With r2SCAN, we obtain for an O atom (bonded to 2 In and 2 Ga; 2.79 Å from the defect) at an O vacancy (charge +2; the missing O was bonded to 1 In, 1 Ga and 1 Zn; nearest metals Ga at 2.3 Å, In at 2.5 Å, Zn at 2.7 Å, Ga at 2.7 Å and Ga at 3.2 Å) in amorphous InGaZnO$_4$ (remark: not checked against measurements; a learned potential made the glass; without the cell's charged background, about 0.2 eV higher per unit of positive charge; with the core hole its sign may differ) an initial-state O 1s binding-energy shift (relative to its element's mean in the defect-free film) of 1.12 eV and an initial-state O 1s binding-energy shift (relative to the same atom without the defect) of 0.50 eV.